Simulation summary

We ran binary-encounter-Bethe (BEB) theory on G0W0 levels//ωB97X-D3(BJ) on gaseous AlOF2 (name: difluorooxoaluminium) (remark: not checked against measurements) and found that its total electron-impact ionization cross section Q_ion(200 eV) is 5.32 Å², its total electron-impact ionization cross section Q_ion(500 eV) is 3.45 Å² and its total electron-impact ionization cross section Q_ion(1000 eV) is 2.18 Å². When gaseous CuHF (name: fluorohydridocopper) is calculated with binary-encounter-Bethe (BEB) theory on G0W0 levels//ωB97X-D3(BJ) (remark: not checked against measurements), the total electron-impact ionization cross section Q_ion(200 eV) is 4.72 Å², the total electron-impact ionization cross section Q_ion(500 eV) is 3.33 Å² and the total electron-impact ionization cross section Q_ion(1000 eV) is 2.21 Å². When gaseous InF3(OMe2) (name: (dimethyl ether)trifluoroindium) is calculated with binary-encounter-Bethe (BEB) theory on G0W0 levels//ωB97X-D3(BJ) (remark: not checked against measurements), the total electron-impact ionization cross section Q_ion(200 eV) is 13.1 Å², the total electron-impact ionization cross section Q_ion(500 eV) is 8.42 Å² and the total electron-impact ionization cross section Q_ion(1000 eV) is 5.32 Å². When gaseous SeO2Cl2 (name: dichlorodioxoselenium) is calculated with binary-encounter-Bethe (BEB) theory on G0W0 levels//ωB97X-D3(BJ) (remark: not checked against measurements), the total electron-impact ionization cross section Q_ion(200 eV) is 9.84 Å², the total electron-impact ionization cross section Q_ion(500 eV) is 5.88 Å² and the total electron-impact ionization cross section Q_ion(1000 eV) is 3.58 Å². When gaseous ZrFCl3 (name: trichlorofluorozirconium) is calculated with binary-encounter-Bethe (BEB) theory on G0W0 levels//ωB97X-D3(BJ) (remark: not checked against measurements), the total electron-impact ionization cross section Q_ion(200 eV) is 11.5 Å², the total electron-impact ionization cross section Q_ion(500 eV) is 6.79 Å² and the total electron-impact ionization cross section Q_ion(1000 eV) is 4.12 Å². We ran binary-encounter-Bethe (BEB) theory on G0W0 levels//ωB97X-D3(BJ) on gaseous SOF4 (name: thionyl tetrafluoride) (remark: not checked against measurements) and found that its total electron-impact ionization cross section Q_ion(200 eV) is 7.66 Å², its total electron-impact ionization cross section Q_ion(500 eV) is 5.12 Å² and its total electron-impact ionization cross section Q_ion(1000 eV) is 3.27 Å². When gaseous SnF4(CO) (name: carbonyltetrafluorotin) is calculated with binary-encounter-Bethe (BEB) theory on G0W0 levels//ωB97X-D3(BJ) (remark: not checked against measurements), the total electron-impact ionization cross section Q_ion(200 eV) is 9.22 Å², the total electron-impact ionization cross section Q_ion(500 eV) is 6.03 Å² and the total electron-impact ionization cross section Q_ion(1000 eV) is 3.82 Å². We ran binary-encounter-Bethe (BEB) theory on G0W0 levels//ωB97X-D3(BJ) on gaseous CoF4 (name: cobalt tetrafluoride) (remark: not checked against measurements) and found that its total electron-impact ionization cross section Q_ion(200 eV) is 7.44 Å², its total electron-impact ionization cross section Q_ion(500 eV) is 5.16 Å² and its total electron-impact ionization cross section Q_ion(1000 eV) is 3.37 Å².